DFT results

| compound | system | lab value | method | r2SCAN Boltzmann-transport lattice thermal conductivity κ_l along the best-conducting direction at 300 K [W m-1 K-1] | isotopically pure average lattice thermal conductivity at 300 K (r2SCAN, BTE) [W m-1 K-1] | four-phonon contribution to the total scattering rate of heat-carrying phonons at 300 K (BTE, r2SCAN) [%] | r2SCAN BTE mean free path Λ_50 at 50% thermal conductivity accumulation at 300 K [nm] | κ_L along a at 300 K (BTE, r2SCAN) [W m-1 K-1] | lattice contribution to the thermal conductivity along b at 300 K (Boltzmann transport, r2SCAN meta-GGA) [W m-1 K-1] |
|---|---|---|---|---|---|---|---|---|---|
| β-gallium mononitride | temperature: 300 | GaN (P63mc): thermal conductivity 2 W/(cm K) (single crystal, 1e+18 carriers per cm³, in the basal plane, 298 K, n-type, laser flash) | DFT-r2SCAN | 224.07 | 322.87 | 5.8 | 290.0 | 224.07 | 224.07 |